Simulation summary

1. (100) MgHg4STe4 surface (Imm2), film 9.1 angstroms in thickness: hybrid DFT (HSE06) ionization energy 5.51 eV
2. (010) Y6BSe3S2 surface (C2/m), film 5.9 angstroms in thickness: DFT (r2SCAN) average nearest-neighbor distance ⟨dNN⟩ 2.674 Å, vertical distance between the film's topmost and bottommost nuclei 4.268 Å, shortest nearest-neighbor distance 2.523 Å
3. Sr10Si10O (C2/m), Va(Si)× (6-fold site), relative to the pure elements, supercell of 42 atoms: vdW-DF3-opt2 (remark: doubtful: it includes the strain energy of another functional's geometry) E_f 1.56 eV
4. Al10As3P5Sb2 (Pm): DFT-PBEsol average distance from As to its 6 nearest neighbors 2.584 Å, average distance from P to its 6 nearest neighbors 2.540 Å
5. Ta4CdRh11 (P4/mmm), dopant pair: middle: TM (remark: doubtful: it includes the strain energy of another functional's geometry) pair binding energy (negative = bound) 0.039 eV
6. BaCrS3 (P63/mmc), Sb(Cr), sublattice concentration 1/6: OFR2 D(E) averaged from about 0.4 eV below to about 0.4 eV above EF 0.395 states/eV per atom, electron spin polarization in an energy window around EF 61.24 %, largest on-site spin moment 2.106 μB
7. Mg2LaSi2 (P4/mmm), neutral Si interstitial, 40-atom cell: MS1 D(E) averaged from about 0.4 eV below to about 0.4 eV above EF 0.312 states/eV per atom
8. VP4 (vanadium tetraphosphide) (C2/m): DFT (r2SCAN) shortest nearest-neighbor distance 2.210 Å
9. V5W4Cr (P4/mmm), (110) surface, 8.5 Å film: HSE12s calculated VBM–CBM gap 0.00 eV
10. PtIn5 (I4/mcm): PET-OMat-S (machine-learned potential) VRH shear modulus G 20.03 GPa, isotropic Young's modulus in the Voigt–Reuss–Hill (VRH) scheme 53.32 GPa, elastic stiffness coefficient c11 83.51 GPa, elastic stiffness coefficient c12 27.21 GPa, elastic stiffness coefficient c13 40.73 GPa, elastic stiffness coefficient c33 93.03 GPa
11. BaGaTaO5 (C2/c), Pb(Ga), sublattice concentration 1/4: DFT-PBEsol net spin magnetic moment per cell 0.998 μB, largest on-site spin moment 0.165 μB
12. hafnon (hafnium orthosilicate), (110) face, film 4.6 angstroms in thickness: PBE0@PBE electron affinity 2.93 eV